Computed values

mercury telluride (#216), Bi_Hg, sublattice concentration 1/16 by PET-OMat-S (machine-learned potential) => ΔE_sub 0.46 eV
NiAs-type titanium monoselenide, Zr_Ti, sublattice concentration 1/18 by PBEsol => ΔE_sub -0.17 eV